compound; space group; functional; remark; E_f [eV/atom]
Cd₄SeS₂Te; No. 8; SOGGA; doubtful: it includes the strain energy of another functional's geometry; -0.47
InBiS3; Cmc21; MACE-MPA-0+D3(BJ) (machine-learned potential); -; -0.55